Calculated properties

We ran HSE06 on Sb substituting for Si near the interface of SiO2 on Si3N4 (1.3 Å into the amorphous SiO2 from interface 2, at a site bonded to 1 N + 3 O) (remark: one site in one model; shallow levels aren't counted) and found that its thermodynamically stable charge state with EF at the valence band maximum of amorphous Si3N4 is 1 e and its stable charge q with the Fermi energy at the amorphous Si3N4 conduction-band edge is -1 e. We ran HSE06 on hydrogen interstitial near the heterointerface of an amorphous Al2O3 film on amorphous Si3N4 (3.8 Å into the amorphous Si3N4 from interface 2, bonded to 1 N at charge +1, bonded to 1 Si at charge -1) (remark: one site in one model; shallow levels aren't counted; its depth differs with its charge) and found that its thermodynamically stable charge state with EF at the valence band maximum of amorphous Si3N4 is 1 e and its stable charge q with the Fermi energy at the amorphous Si3N4 conduction-band edge is -1 e.